crystal, symmetry, method, surface formation energy [J/m^2]
ordered Sc₀.₅Al₀.₅NbN₂(101̄3) surface, P3̄m1, r2SCAN meta-GGA, 2.5
FeHfP(202̄1) surface, P6̄2m, r2SCAN meta-GGA, 2.0